Si(111), with one H on each top Si atom, etch step (*Si)GeH(OH)2 + HF(g) → *SiH + GeHF(OH)2(g) (HF breaking the last Ge-Si back bond), 1.15 nm² cell | RPBE//r2SCAN+rVV10 (remark: not checked against measurements) | binding energy of the reactant on the surface before reaction (negative if bound): -0.25 eV | reaction energy from the separated reactants to the separated products: -0.53 eV | reaction energy with products still adsorbed, relative to the separated reactants: -0.37 eV | E_des of the gaseous product: -0.16 eV
amorphous SiO2 slab carrying 4.1 F atoms per nm² of surface, etch step (*O)2SiF2 + CF2(g) → (*O)SiF2-CF2-*O (CF2 inserting into the Si-O back bond), initial bonds (Å) of one Si at the site: F 1.56, F 1.58, O 1.60, O 1.61, bond broken: 1.61 Å, cell area: 1.45 nm² | HSE06-D3(BJ)//r2SCAN+rVV10 (remark: not checked against measurements; one patch of a glass that a learned potential made; one site of one small amorphous model; the surface is metastable, as it has a lower form) | initial-state adsorption energy E_ad (negative for binding): -0.20 eV | reaction energy ΔE_r (product relative to isolated reactants): -0.71 eV | relative energy of the product at the best site found (separated reactants as zero): -0.88 eV
F-covered monoclinic ZrO2(-111), 18.0 F atoms/nm², ligand transfer F* + HBr → Br* + HF, which hands Br to a top Zr atom (originally bonded to 5 F and 3 O), 1.33 nm² slab cell | RPBE//r2SCAN+rVV10 (remark: not checked against measurements; the starting site has a lower form; the surface is metastable, as it has a lower form) | binding energy of the reactant on the surface before reaction (negative if bound): 0.26 eV
β-Si3N4(0001) surface with 6.0 NH2 and 6.0 NH groups per nm², etch step (*N)2(*NH)Si(NH2) + HF(g) → (*N)2(*NH)SiF + NH3(g) (HF replacing NH2, with a neighbouring group of the surface as the proton's relay), 1.50 nm² slab cell | rev-vdW-DF2//r2SCAN+rVV10 (remark: not checked against measurements) | binding energy of the reactant on the surface before reaction (negative if bound): -0.73 eV | reaction energy from the separated reactants to the separated products: -0.92 eV | reaction energy with products still adsorbed, relative to the separated reactants: -1.28 eV | E_des of the gaseous product: 0.36 eV